At the LDA level, a substitutional Au impurity at the Pd site (site 2 of 2) in NaPd3Ge2 (space group Imma) (1 in every 18 substituted) shows a density of electronic states g(E) within roughly 0.4 eV on either side of the Fermi level of 0.252 states/eV per atom.
At the rSCAN level, Pt9Pd2Au (space group P4/mmm) shows a density of electronic states g(E) within roughly 0.4 eV on either side of the Fermi level of 1.413 states/eV per atom.
According to HSE06+D3(BJ), a substitutional Se impurity at the S site (site 2 of 3) in PtTa2S6 (space group C2/m) (1 in every 18 substituted) has a density of electronic states g(E) within roughly 0.4 eV on either side of the Fermi level of 0.060 states/eV per atom.
At the HSE06 level, P substituting for C in ScZrSnC (space group P-6m2) (1 in 8) shows a density of electronic states g(E) within roughly 0.4 eV on either side of the Fermi level of 0.280 states/eV per atom.